Si-doped polar orthorhombic ZrO2 (Pca2₁) with Si on 6.25% of cation sites, lattice-matched to the polar phase's (111) plane under -1% biaxial strain, own minimum-energy orientation, cation disorder from a single Zr30Si2O64 SQS / HSE06 on r2SCAN+rVV10 geometries (remark: not checked against measurements) / energy relative to the polar Pca21 film: -0.1 meV per formula unit
unsupported (112) nanosheet comprising 8 cationic layers of t-ZrO2 (P42/nmc), Miller indices refer to a 3.6 × 3.6 × 5.2 Å cell, 1×2 supercell, clean surfaces / r2SCAN+rVV10 (remark: not checked against measurements; it may have no barrier to the lower form; only metastable) / mean bond length of O bound to 2 cations (at the face with the lower vacuum level): 2.02 Å / mean Bader charge of O bound to 2 cations (at the face with the lower vacuum level): -1.25 e / mean bond length of O bound to 3 cations (at the face with the lower vacuum level): 2.15 Å / mean Bader charge of O bound to 3 cations (at the face with the lower vacuum level): -1.32 e
the gas-phase reaction MnCp(CO)2(NH3) → MnCp(CO)2 + NH3 / a collision-limit estimate on ωB97M(2)//PBE0-D3(BJ) (remark: not checked against measurements; far from the other functionals; a ground state's spin is unsure) / log10 of an upper bound on the high-pressure rate constant in s⁻¹ (200 °C): -1.9 / log10 of an upper bound on the high-pressure rate constant in s⁻¹ (300 °C): 1.7 / log10 of an upper bound on the high-pressure rate constant in s⁻¹ (400 °C): 4.3
amorphous SiO2 with 4.1 OH per nm², reaction O-SiMe(OMe)2* + H2O → O-SiMe(OH)(OMe)* + MeOH (co-reactant's ligand exchange; following O-H* + SiMe(OMe)3 → O-SiMe(OMe)2* + MeOH; the grafted Si is bonded to one O of the surface), 1.45 nm² cell / r2SCAN+rVV10 (remark: one patch of a glass that a learned potential made) / lower bound on the transition state's imaginary frequency: 368 cm-1
acetylacetone (enol) adsorbed on TiN(111), with a full layer of NH in the places of the next N, coverage 1.08 per nm², intact / vdW-DF2 (remark: not checked against measurements; an idealized termination) / adsorption energy (negative if bound): -0.54 eV
reaction Co(acac)3(g) + Si2Cl6(g) + 15/2 H2(g) → CoSi2(s) + 2 CH2CO(g) + 5 C2H4(g) + CO(g) + 6 HCl(g) + 3 H2O(g), acac: acetylacetonate / RPBE//rev-vdW-DF2 (remark: this method missed its lab check, putting depositions too far uphill) / electronic reaction energy: 6.36 eV / reaction free energy with each gas at 1 bar (200 °C): -0.08 eV / reaction free energy with each gas at 1 bar (300 °C): -1.42 eV / reaction free energy with each gas at 1 bar (400 °C): -2.73 eV
In_Al defect near the interface between amorphous Al2O3 and the amorphous InGaZn4O7 beneath it, 0.9 Å into the amorphous Al2O3 from interface 1, at a site bonded to 4 O, Fermi level at the VBM of amorphous InGaZn4O7, against tetragonal In and fcc Al / r²SCAN (remark: one site in one model; not checked against measurements) / formation energy (charge 0): 4.29 eV
fluorosilicate glass (SiOF) with 7% F (modelled as Si36F8O68), reaction Si-F + HBr → Si-Br + HF of one molecule with one Si-F bond, at one 1.58 Å bond picked as typical, with the attacked Si bonded to F at 1.58, O at 1.60, O at 1.62 and O at 1.62 Å, and the leaving F to 1 Si / transition-state theory on r2SCAN+rVV10 (remark: not checked against measurements; the glass is a bond-switching model; may be several orders of magnitude too high; no tunnelling or back reaction) / log10 of the rate constant in s⁻¹ (once the molecule is beside the bond, 25 °C): -22.4 / log10 of the rate per bond in s⁻¹ (in equilibrium with the gas at 1 bar, 25 °C): -22.7
defect-free Si-O bonding site near the interface of an a-SiO2 film on a-InGaZnO4 (model 2), 2.1 Å into the amorphous SiO2 from interface 1, total charge 0, reaction: Si-O + H2 → Si-H + H-O / HISS + transition-state theory with a kT/h prefactor (remark: one path at one site in one model; may include a change elsewhere in the stack; the reactants have a lower arrangement; not checked against measurements) / log10 of the zero-point-corrected forward rate per second (at 125 °C): -20.9 / log10 of the zero-point-corrected forward rate per second (at 400 °C): -6.8
dissociative attachment process e + OsO2Cl → O + OsOCl⁻ in the gas phase / r2SCAN-D4//ωB97X-D3(BJ) (remark: not checked against measurements) / thermochemical threshold energy at 0 K: 4.13 eV
gas-phase reaction Zr(NEt2)4 → Zr(NHEt)(NEt2)3 + C2H4 / ωB97M-V//PBE0-D3(BJ) (remark: not checked against measurements) / activation enthalpy at 298 K (one step): 259.9 kJ/mol / Gibbs energy of activation at 298 K and 1 bar (one step): 265 kJ/mol / Gibbs energy of activation at 500 K and 1 bar (one step): 267 kJ/mol / Gibbs energy of activation at 700 K and 1 bar (one step): 268 kJ/mol
cluster of 2 Al atoms on the bare monoclinic HfO2(-111) surface, unreacted with the surface / r2SCAN+rVV10 (remark: this method missed its lab check; the heaped form may be barely stable, or a saddle) / energy of the heaped or upright form less the flat-lying form: 0.91 eV